| compound | case | method | remark | result |
|---|---|---|---|---|
| hydroxylated α-Al₂O₃(0001) (15.3 bridging OH/nm²) | C atom (in a molecule with no bond to the surface; bonded to 3 H and C; one of 6 alike) of intact adsorbed 2,2,6,6-tetramethyl-3,5-heptanedione (enol), surface concentration Γ = 0.73 nm⁻² | r2SCAN ΔSCF on r2SCAN+rVV10 geometries | its lab check passed, but had no case like this | C 1s BE (vs. E_vac of the adsorbate-free surface, one-point calibration to experiment) 289.71 eV |
| clean monoclinic HfO₂(1̄11) slab | C atom (in C2H6N; bonded to 3 H and N; one of 2 alike) of the adsorbed product of the step SiH(NMe2)3 → SiH(NMe2)2* + NMe2*, surface concentration Γ = 0.76 nm⁻² | PBEsol ΔSCF on r2SCAN+rVV10 geometries | its lab check passed, but had no case like this; the product may have lower forms | C 1s BE (vs. E_vac of the adsorbate-free surface, one-point calibration to experiment) 290.04 eV |
| (0001)-oriented hexagonal La₂O₃ with a hydroxylated surface carrying 10.0 OH sites per nm² | C atom (in C6H18N3Zr; bonded to 3 H and N; one of 6 alike) of the adsorbed product of the step O-H* + Zr(NMe2)4 → O-Zr(NMe2)3* + HNMe2, surface concentration Γ = 0.83 nm⁻² | r2SCAN ΔSCF on r2SCAN+rVV10 geometries | its lab check passed, but had no case like this; one of several forms of this termination; the surface is metastable, as it has a lower form; the product may have lower forms; a little less sure, as it converged slowly | C 1s BE (vs. E_vac of the adsorbate-free surface, one-point calibration to experiment) 288.96 eV |
| clean Cu(111) surface | C atom (bonded to N and 3 C; one of 2 alike) of intact adsorbed SiH2(NHtBu)2, surface concentration Γ = 0.67 nm⁻² | PBEsol ΔSCF on r2SCAN+rVV10 geometries | its lab check passed, but had no case like this; a charge-transfer final state, so the main line may lie higher | C 1s core-level binding energy relative to E_F (calibrated against one experimental peak) 286.37 eV |
| clean anatase-TiO₂(101) slab | C atom (bonded to 3 H and N; one of 2 alike) of intact adsorbed SiMe3(NMe2), surface concentration Γ = 0.86 nm⁻² | HSE06 ΔSCF on r2SCAN+rVV10 geometries | its lab check passed, but had no case like this | C 1s BE (vs. E_vac of the adsorbate-free surface, one-point calibration to experiment) 290.62 eV |
| silanol-terminated α-quartz SiO₂(0001) slab (geminal SiOH: 9.7 nm⁻²) | C atom (in C2H6In; bonded to 3 H and In; one of 2 alike) of the adsorbed product of the step O-H* + InMe3 → O-InMe2* + CH4, surface concentration Γ = 0.70 nm⁻² | r2SCAN ΔSCF on r2SCAN+rVV10 geometries | its lab check passed, but had no case like this; the product may have lower forms | C 1s BE (vs. E_vac of the adsorbate-free surface, one-point calibration to experiment) 289.41 eV |
| (1̄11)-oriented monoclinic ZrO₂ after surface hydroxylation (4.5 × 10¹⁴ OH/cm² in bridging sites) | C atom (bonded to 2 H, N and C; one of 3 alike) of intact adsorbed NEt3, surface concentration Γ = 0.75 nm⁻² | r2SCAN ΔSCF on r2SCAN+rVV10 geometries | its lab check passed, but had no case like this | C 1s BE (vs. E_vac of the adsorbate-free surface, one-point calibration to experiment) 290.38 eV |
| bare, unpassivated (101̄0) AlN | C atom (in C4H10Al; bonded to 2 H, C and Al) of reacted AlEt3 (split into C4H10Al (on Al and N) and C2H5 (on Al)), surface concentration Γ = 1.08 nm⁻² | r2SCAN ΔSCF on r2SCAN+rVV10 geometries | its lab check passed, but had no case like this; other products may be lower | C 1s BE (vs. E_vac of the adsorbate-free surface, one-point calibration to experiment) 289.05 eV |
| (111) surface of iridium with 25% of its fcc hollows occupied by oxygen in a 2×2 superstructure | C atom (bonded to 2 H, N and C; C-N 1.47 Å, C-C 1.52 Å) of intact adsorbed SiH3(NEt2), surface concentration Γ = 0.98 nm⁻² | RPBE ΔSCF on r2SCAN+rVV10 geometries | its lab check passed, but had no case like this; at best metastable, as a reacted form is lower | C 1s core-level binding energy relative to E_F (calibrated against one experimental peak) 285.69 eV |
| bare (0001) β-Si₃N₄ | C atom (in C8H12Pt; bonded to 2 H and C, and to Si of the surface) of reacted Pt(MeCp)Me3 (split into C9H15Pt (on N and Si) and H (on N)), surface concentration Γ = 0.67 nm⁻² | PBEsol ΔSCF on r2SCAN+rVV10 geometries | its lab check passed, but had no case like this; the surface is metastable, as it has a lower form; other products may be lower | C 1s BE (vs. E_vac of the adsorbate-free surface, one-point calibration to experiment) 290.37 eV |
| fluorinated w-ZnO(101̄0), 11.9 F nm⁻² | C atom (bonded to H, N and C; one of 2 alike) of intact adsorbed pyridine, surface concentration Γ = 0.75 nm⁻² | HSE06 ΔSCF on r2SCAN+rVV10 geometries | its lab check passed, but had no case like this; the surface is metastable, as it has a lower form; a bond of the surface opens | C 1s BE (vs. E_vac of the adsorbate-free surface, one-point calibration to experiment) 292.67 eV |
| (0001) face of ruthenium with 25% of its hcp hollows filled by oxygen in a 2×2 superstructure | C atom (bonded to H and 2 C; one of 4 alike) of intact adsorbed NiCp2, surface concentration Γ = 0.99 nm⁻² | PBEsol ΔSCF on r2SCAN+rVV10 geometries | its lab check passed, but had no case like this; partly dissociated, with a bond stretched by over 18% | C 1s core-level binding energy relative to E_F (calibrated against one experimental peak) 283.40 eV |